First-principles data

CdK2N12 (No. 12); r2SCAN+U, scaled to measurement; Eem(Mn²⁺) from r²SCAN+U: 1.65 eV
CoLi4O6Sb (No. 5); r2SCAN+U; bulk modulus B0: 118 GPa
Ca2In2S5 (No. 164); r2SCAN+rVV10; density ρ: 3.48 g/cm^3; decomposition energy (negative if stable): 40 meV per atom; cohesive energy (E_coh): 4.28 eV atom⁻¹
BiSbTe3 (No. 10), magnesium interstitial; a hydrogen-like model (on r2SCAN+rVV10's band mass) (remark: a hydrogen-like estimate); donor level below the CBM: 0.00 eV; depth ΔE of the deepest defect level from the closer of Ec and Ev: 0.00 eV
(010) Ba2SiTe4 surface (No. 11); r2SCAN+rVV10; specific surface energy: 0.4 J/m²
Ir3MnTb2 (No. 194); DFT-r2SCAN; E_form: -0.8 eV atom⁻¹
Al2BiSb (I-42d), (110) surface; r2SCAN+rVV10; specific surface energy: 0.7 J/m²
(112) Os2Si3 surface (No. 116); r2SCAN+rVV10 (remark: a learned potential puts a cut that couldn't be used 0.25 J/m² lower; the crystal distorts in a learned potential); electron affinity Eea calculated with a semilocal XC functional: 4.46 eV; ionisation energy I at the semilocal level: 5.30 eV
HgNO2 (No. 14); DFT-HSE06; calculated direct gap Eg^dir: 3.31 eV; calculated band-gap energy (incl. SOC): 3.21 eV
As4Cd2GeSi (No. 82); DFT-r2SCAN; average volume per atom: 25 Å³ per atom
Li3MnNb4O12 (No. 1); DFT-r2SCAN; G-modulus: 80 GPa; elastic modulus: 201 GPa
MgO6V2 (No. 12), silicon-on-vanadium substitution; the study of a defect (r2SCAN, along one configuration coordinate); HR factor of the defect: 19.6; room-temperature linewidth of the acceptor emission band: 0.682 eV